aminated m-HfO2(001) (3.8 μ-NH2 nm⁻², 3.8 μ-OH nm⁻²), surface Hf atom (bonded to 6 O and N, and to F of the adsorbate; 1.6 Å below the adsorbate-free surface's top heavy atom) beside intact adsorbed MoF6, θ = 0.95 nm⁻² | r²SCAN+rVV10 (remark: the surface is metastable, as it has a lower form; at best metastable, as a reacted form is lower) | shortest bond length Hf-O: 2.01 Å | longest bond length Hf-O: 2.31 Å | bond length Hf-N: 2.29 Å | bond length Hf-F (to the adsorbate): 2.58 Å